We ran r2SCAN+rVV10 on CsLuSe2 in P63/mmc and found that its volume is 31 Å³ per atom.
When Sn4PtCs4 in P4_2/n, No. 86 is calculated with hybrid DFT (HSE06), the theoretical band gap is 0.9 eV.
We ran DFT (PBE) on BiRhPr in Pnma, No. 62 and found that its formation energy is -0.7 eV per atom.
We ran DFT (r2SCAN) on CaMnTe2 in P3m1 and found that its magnetic moment is 0.0 μB per atom.
When EuLiAs in Pnma, No. 62 is calculated with DFT (r2SCAN), the magnetic moment is 2.3 μB per atom.
We ran DFT (PBEsol) on RbLu2TaO6 in P21 and found that its formation energy is -3.1 eV per atom.
We ran r2SCAN linear response on Cu3Sr2O4Cl2 in I4/mmm, No. 139 (transition: Curie) and found that its Curie-Weiss temperature by linear response is -163 K.
When AlIr2Mn2 in P4/mmm, No. 123 is calculated with DFT (r2SCAN), the volume is 14 Å³ per atom.
When ThSiF8 in Amm2, No. 38 is calculated with r2SCAN+rVV10, the bulk modulus is 52 GPa.
We ran DFT (r2SCAN) on TaUO5 in Pma2, No. 28 and found that its largest atomic moment is 0.86 μB, its magnetisation is 0.00 T and its lead of parallel spins over the best other order is -10 meV per magnetic atom.
When Mn3TeO6 (trimanganese tellurate) in P2_1/c, No. 14 is calculated with DFT (r2SCAN), the theoretical least direct gap is 1.08 eV.
When beta-NaFeO2-type lithium gallium sulfide is calculated with DFT (r2SCAN), the density is 2.91 g/cm³, the energy above competing phases is -103 meV/atom and the cohesive energy is 3.77 eV/atom. When LiGaS2 (Pna21) is measured, the density is 2.94 g/cm³ (calculated X-ray density).
We ran PBEsol+DMFT at 600 K with a fixed double counting on LiCr2O4 in Pmc21 (double counting: fixed, kelvin: 600) and found that its magnetic ions' share of the states at the poorer edge of the gap by DMFT, taken as 0 if there is no gap or a wide band sets it is 0.0 %.
We ran hybrid DFT (HSE06) on HfLaN2F in I4/mcm, No. 140 and found that its theoretical band gap is 2.3 eV.
When ordered KMg0.5Zn0.5P in P-4m2, No. 115 is calculated with HSEsol, the formation energy is -0.6 eV per atom.
When GdBC in Cmmm, No. 65 is calculated with DFT (r2SCAN), the largest atomic moment is 6.94 μB, the magnetisation is 1.47 T, the size of the spin polarisation at Fermi level is 8 % and the lead of parallel spins over the best other order is 0.0 meV per magnetic atom.
When PdBa2 in P-3m1, No. 164 is calculated with r2SCAN+rVV10, the magnetic moment is 0.0 μB per atom.
When Bi3Sr11N3Te2 in P4mm, No. 99 is calculated with DFT (r2SCAN), the density is 5.28 g/cm³, the energy above competing phases is 33 meV/atom and the cohesive energy is 3.64 eV/atom.
When Mg2Si (dimagnesium silicide) in Cmmm, No. 65 is calculated with DFT (PBE), the density is 2.23 g/cm³, the energy above competing phases is 218 meV/atom, the cohesive energy is 2.46 eV/atom and the states at Fermi level is 0.44 per eV per atom. In the lab, Mg2Si (cubic, Fm-3m) shows a density of 1.94 g/cm³ (298 K).
We ran hybrid DFT (HSE06) on ordered Rb1.5Li0.5O in P4_2/mnm, No. 136 and found that its theoretical least direct gap is 2.63 eV.
We ran hybrid DFT (HSE06) on BaThO3 (barium thorium oxide) in I4/mmm, No. 139 and found that its theoretical band gap is 5.1 eV.
We ran r2SCAN+rVV10 on Sr2OIF in Cmme, No. 67 and found that its formation energy is -3.1 eV per atom.
When NiMn2Cr2O8 in P-1 is calculated with DFT (r2SCAN), the formation energy is -2.0 eV per atom.
We ran r2SCAN+U on Cr4In3F12 in R-3m, No. 166 and found that its formation energy is -2.4 eV per atom.